Computed values

ωB97X-D3(BJ) gives gaseous CaS⁻ (doublet, anion of: calcium monosulfide) a Ca-S distance of 2.382 Å.